At the ωB97X-D3(BJ) level, the transition state of the gas-phase silylation SiHCl3 + Si2H6 → SiH3SiCl3 + SiH4 (singlet path) shows a magnitude of the imaginary frequency of 265 cm-1, a Si-Si distance (additional bond between the two reactants) of 2.50 Å, a Si-Si Mayer bond order (additional bond between the two reactants) of 0.49 and a total Hirshfeld charge on the first reactant's atoms of -0.13 e. According to HSE06, monoclinic ZrO2, space group P21/c, doped with antimony (6.25% of cation sites) and containing 1.56% compensating oxygen vacancies (relaxed lattice parameters and positions (zero stress), one Zr30Sb2O63 SQS, no configurational averaging) (remark: not checked against measurements) has a mean optical permittivity of 4.60. According to scalar-relativistic r2SCAN, a pair of neutral Si and Ba atoms in vacuum (lowest-lying electronic state obtained) has a highest occupied orbital energy (0.25 Å apart) of -2.94 eV, a highest occupied orbital energy (0.3 Å apart) of -3.24 eV, a highest occupied orbital energy (0.35 Å apart) of -2.82 eV, a highest occupied orbital energy (0.4 Å apart) of -2.91 eV, a highest occupied orbital energy (0.45 Å apart) of -3.04 eV and a highest occupied orbital energy (0.5 Å apart) of -3.13 eV. At the r2SCAN+rVV10 level, a C atom (in C4F5; bonded to 2 F and C, and to O of the surface) of reacted hexafluorobutadiene (split into C4F5 (on Hf and O) and F (on Hf)) on bare, unpassivated (-111) surface of the monoclinic polymorph of HfO2 (at a coverage of 0.76/nm²) (remark: other products may be lower) shows a shortest bond length C-F of 1.35 Å, a longest bond length C-F of 1.38 Å, a bond length C-C of 1.51 Å, a bond length C-O (to the surface) of 1.33 Å and a height above the adsorbate-free surface's top heavy atom of 1.4 Å. According to PBE0-D3(BJ)//ωB97X-D3(BJ), the gas-phase dissociative electron attachment e⁻ + SnMeI3 → SnMeI2 + I⁻ (remark: not checked against measurements) has a thermochemical threshold energy at 0 K of -0.43 eV. According to r2SCAN + a Boltzmann size-effect model, Cu2TiAl (space group Fm-3m) (single-crystalline, specularity parameter p = 0, average over crystal orientations) (remark: not checked against measurements; its bulk resistivity comes from a calculation that missed its lab check) has a thin-film resistivity at 295 K (5 nm thick) of 26.7 μΩ cm, a thin-film resistivity at 295 K (10 nm thick) of 21.0 μΩ cm, a thin-film resistivity at 295 K (20 nm thick) of 18.1 μΩ cm and a thin-film resistivity at 295 K (50 nm thick) of 16.4 μΩ cm. According to harmonic transition-state theory on optB88-vdW//rev-vdW-DF2, the reaction Ir(acac)(CO)2* → Ir(CH3C(O)CC(CH3)O)(CO)2* + H* on Ir(111) precovered with 6.2 CH3 per nm² (1.61 nm² cell, acac: acetylacetonate) (remark: the same calculation in rev-vdW-DF2 missed its lab check on clean surfaces' barriers; the barrier may be too high, as the path starts above the reactants' lowest state; may be too fast, as any rise to the separated fragments isn't counted) has a log10 of the forward rate constant in s⁻¹ (200 °C) of -9.0, a log10 of the forward rate constant in s⁻¹ (300 °C) of -5.3, a log10 of the forward rate constant in s⁻¹ (400 °C) of -2.7 and a log10 of the reaction probability per collision from the gas (300 °C, if the layer doesn't block it) of -10.7. According to LAK on r2SCAN geometries, GaN (space group P6_3mc) doped with 6.1×10²⁰ cm⁻³ of Zn replacing 1.39% of the Ga atoms (neutral dopants in a periodic supercell, undoped r2SCAN lattice parameters, without SOC) (remark: not checked against measurements) has a shift of the valence band edge on doping (aligned at the host's cores) of 0.101 eV, a spectral weight kept by the valence band edge of 78 %, a share of the valence band edge on Zn of 4.7 %, a shift of the conduction band edge on doping (aligned at the host's cores) of 0.035 eV, a spectral weight kept by the conduction band edge of 100 % and a share of the conduction band edge on Zn of 0.4 %. According to r2SCAN, polar orthorhombic (Pca21) ZrO2 with 12.5% Ce on the cation sites, the dopants filling adjacent cation planes in turn, normal to the b axis (Zr28Ce4O64 supercell, cell shape and volume relaxed to zero stress) (remark: not checked against measurements) has a Hill bulk modulus of 201 GPa and a Hill shear modulus of 96 GPa. According to RPBE ΔSCF on r2SCAN+rVV10 geometries, a C atom (bonded to 2 H, C and Zn) of intact adsorbed ZnEt2 on clean Mo(110) surface (at a coverage of 0.89/nm²) (remark: its lab check passed, but had no case like this; at best metastable, as a reacted form is lower) has a core-level C 1s binding energy (from the Fermi level, calibrated to one measured line) of 283.22 eV. According to r2SCAN, Al_i in amorphous TiO2 (net charge +3, mean of the cells) (remark: not checked against measurements; a learned potential made the glass) has a barrier to migrate 10 Å from its lowest site of 2.20 eV. According to PBE0-D3(BJ)/SMD//B3LYP-D4 with no outer waters, the aqueous conversion of [CdCl2(OH)(H2O)2]⁻ (trigonal bipyramidal, singlet) to [CdCl2(OH)]⁻ (trigonal planar, singlet) (balanced by liquid water) (remark: not checked against measurements) has a standard Gibbs energy change at 25 °C of -6.4 kJ/mol. According to scalar-relativistic ωB97M-V, a pair of neutral Si and La atoms in vacuum (lowest-energy electronic solution found, head-on encounter, energy as ECM) (remark: not checked against measurements) has a distance of closest approach (at 1000 eV) of 0.563 Å and a distance of closest approach (at 3000 eV) of 0.3795 Å. At the harmonic transition-state theory on optB88-vdW//rev-vdW-DF2 level, the reaction SiFI2* → SiI2* + F* on Si-terminated C54-TiSi2(111) (remark: the same calculation in rev-vdW-DF2 missed its lab check on barriers) shows a log10 of the forward rate constant in s⁻¹ (200 °C) of 7.2, a log10 of the forward rate constant in s⁻¹ (300 °C) of 8.2, a log10 of the forward rate constant in s⁻¹ (400 °C) of 8.9 and a log10 of the backward rate constant in s⁻¹ (300 °C, per site at unit coverages) of 10.1. According to CCSD(T)//ωB97X-D3(BJ), the gas-phase DEA reaction AsOF + e⁻ → AsO⁻ + F (remark: not checked against measurements) has a thermochemical threshold energy at 0 K of 3.60 eV. According to HSE06 (partly with r2SCAN force constants) + T-matrix and Boltzmann transport, Mg on a lattice site (Mg_Si) in Si (charge state -2, free-carrier scattering neglected, defect concentration 1 × 10²⁰ cm⁻³) (remark: the same calculation in r2SCAN missed its lab check on dopants that give free carriers) has a lattice thermal conductivity at 300 K (with only the defect's mass change) of 172 W/(m K) and a lattice thermal conductivity at 300 K (with only the defect's force-constant change) of 92.5 W/(m K).